* AlC2NSi2(01-18) [R3m]: r2SCAN meta-GGA (remark: may be polar) specific surface energy 3.1 J/m²
* O6TeZn3(11-20) [R-3]: r2SCAN meta-GGA specific surface energy 0.8 J/m²
* iron molybdenum sulfide FeMo3S4 [P-1], (010) surface: r2SCAN meta-GGA specific surface energy 0.4 J/m²
* tantalum tungsten silicide TaWSi4 [P4/mmm], (101) surface: r2SCAN+rVV10 specific surface energy 2.5 J/m²
* rhodium indium phosphide Rh2InP [Pmmn], (101) surface: r2SCAN meta-GGA specific surface energy 1.2 J/m²
* thallium bismuth selenide TlBiSe2 [Fd-3m], (210) surface: r2SCAN meta-GGA (remark: perhaps lowered by a distortion) specific surface energy 0.2 J/m²
* B12Ge3Li2(100) [P42/mmc]: r2SCAN meta-GGA specific surface energy 1.5 J/m²
* potassium copper selenide KCu2Se2 [I4/mmm], (105) surface: r2SCAN+rVV10 specific surface energy 0.5 J/m²
* sodium indium antimonide NaInSb4 [F222], (010) surface: r2SCAN+rVV10 specific surface energy 0.3 J/m²
* magnesium tungsten molybdenum nitride MgWMo2N6 [R3m], (01-15) surface: r2SCAN meta-GGA (remark: may be polar) specific surface energy 2.9 J/m²
* thallium bismuth scandium telluride Tl2BiSc5Te10 [C2/m], (40-1) surface: r2SCAN meta-GGA (remark: perhaps lowered by a distortion) specific surface energy 0.3 J/m²
* Mo5Ru intermetallic [P-3m1], (11-21) surface: r2SCAN+rVV10 specific surface energy 3.3 J/m²
* niobium iridium silicide Nb6IrSi [P-4m2], (100) surface: r2SCAN meta-GGA specific surface energy 2.5 J/m²
* yttrium molybdenum oxide Y2Mo3O12 [C2/c], (11-1) surface: r2SCAN meta-GGA specific surface energy 0.6 J/m²
* yttrium hafnium sulfide YHf3S6 [C2/m], (10-1) surface: r2SCAN+rVV10 specific surface energy 0.7 J/m²
* In9O8 [Fm-3m], (311) surface: r2SCAN meta-GGA specific surface energy 0.5 J/m²